Simulation summary

orthorhombic HfSnS3 in #36
functional: r2SCAN+rVV10
mean mass of the heavier carrier: 0.83 mₑ

monoclinic CuZnSn3P5 in #5
functional: r2SCAN+rVV10
mean mass of the heavier carrier: 0.39 mₑ

Si2O3 in R-3c
functional: r2SCAN
mean mass of the heavier carrier: 1.37 mₑ
ratio of the heavier carrier's mean mass to the lighter one's: 2.27

Tl3OBr in P63/mmc
functional: r2SCAN+rVV10
mean mass of the heavier carrier: 0.43 mₑ